{"formula": "amorphous InGaZnO4", "case": "Ga atom (bonded to 4 O; 2.67 Å from the defect) at interstitial H (charge -1; as a hydroxyl; nearest metals Zn at 2.3 Å, Ga at 2.4 Å, Zn at 2.6 Å, Ga at 2.7 Å and Zn at 2.7 Å)", "xc": "DFT-r2SCAN", "remark": "such values missed their lab check; a learned potential made the glass; the structure isn't a minimum in HSE06; it may ionize in a larger cell; metals trap two of the electrons, and in HSE06 such forms are almost never as stable as charge +1; includes a lasting rearrangement of the glass", "quadrupole coupling C_Q of ⁷¹Ga [MHz]": 11.2, "field-gradient asymmetry η": 0.82}